Computed values

- HgCu2GeS3Se (Cm, monoclinic): HSE theoretical band gap 1.07 eV
- ordered Zn0.75Hg0.25Se (Pmm2, orthorhombic), Pm order: PBE0 theoretical band gap 2.16 eV
- YTeS (Cm, monoclinic), on the lattice of YSeS: B1WC theoretical band gap 1.78 eV
- InSrBaSbO6 (F-43m, cubic), on the lattice of BaSrNiSbO6: GGA-PBEsol theoretical band gap 2.50 eV
- lanthanum palladium germanide La3Pd2Ge4 (C2/m, monoclinic), -0.5% uniaxial strain along [010]: r²SCAN theoretical band gap 0.00 eV
- La2FeIr4Ga3 intermetallic (P-4m2, tetragonal): GGA-PBEsol (remark: not the ground state) theoretical band gap 0.00 eV
- InBN2 (P-6m2, hexagonal): r²SCAN+rVV10 theoretical band gap 0.00 eV
- Ti2Ir3Ni2Al3 intermetallic (P4mm, tetragonal): MN15-L theoretical band gap 0.00 eV
- CO2 (Pnma): rev-vdW-DF2 theoretical band gap 6.42 eV
- sodium aluminum gallium fluoride Na4AlGaF10 (C2/m, monoclinic), +5.4% shear strain between [100] and [010]: CAM-B3LYP theoretical band gap 11.31 eV
- SnHf2SSe5 (P3m1, trigonal), +2% biaxial strain in the (0001) plane, other dimensions held: LDA theoretical band gap 0.42 eV
- Pd5Au2Cu intermetallic (I4/mmm, tetragonal): vdW-DF3-opt1 theoretical band gap 0.00 eV
- silver indium antimonide AgInSb (I4mm, tetragonal): HSE theoretical band gap 0.00 eV
- double perovskite PtZnLa2O6: DD-RSH-CAM theoretical band gap 4.25 eV
- cadmium molybdenum tungsten oxide Cd2MoWO8 (I-4, tetragonal): HSE theoretical band gap 4.19 eV
- Al4NAs3 (Pmm2, orthorhombic): r²SCAN theoretical band gap 0.00 eV
- ordered CdS0.75Te0.25 (Cmmm, orthorhombic): GGA-PBEsol theoretical band gap 0.00 eV
- Si2CP4 (Aea2, orthorhombic), +3.6% shear strain between [010] and [100]: HSE theoretical band gap 0.52 eV
- cubic perovskite NiTlF3, +2% biaxial strain in the (110) plane, other dimensions held: HSE theoretical band gap 4.41 eV
- niobium tungsten molybdenum sulfide NbWMoS6 (P3m1, trigonal), +3% uniaxial strain along [11-20]: r²SCAN+D3(BJ) theoretical band gap 0.00 eV
- titanium niobium selenide Ti3NbSe8 (P-6m2, hexagonal): MS-PBEl theoretical band gap 0.00 eV
- CuCaOSe (P4/nmm, tetragonal): PBEsol+D3(BJ) theoretical band gap 0.00 eV
- TiMo5Al2 intermetallic (P-4m2, tetragonal): HSE theoretical band gap 0.00 eV
- copper cadmium indium sulfide CuCd2InS4 (Cm, monoclinic): HSE theoretical band gap 1.13 eV